Simulation summary

Calculations on half-Heusler TiRhBi with HSE yield a calculated direct gap E$_g$^dir of 2.06 eV, a calculated band gap including spin-orbit coupling of 1.22 eV and a calculated E$_g$^dir (with SOC) of 2.07 eV.